Calculated properties

the reaction MoCl4* → MoCl3* + Cl* on Mo(110) precovered with 14.3 Zn per nm², 1.12 nm² cell
functional: RPBE//rev-vdW-DF2
activation energy from the adsorbed reactant: 0.61 eV
energy of the activated complex relative to the reactant in the gas phase: 0.03 eV
transition-state destabilization relative to the clean surface, both energies referenced to the gas (positive = less stable): 3.46 eV

reaction Ru(C2H5)Cp(CO)2* → Ru(C2H4)Cp(CO)2* + H* on Ru(0001) precovered with 5.0 C2H5 per nm², A = 1.59 nm²
functional: RPBE//rev-vdW-DF2
remark: the layer rearranges into a higher form than its reference, and a lower one may exist; the search may have missed a lower arrangement of the layer; the reactant is unbound in this method, so this means little
activation energy from the adsorbed reactant: 1.37 eV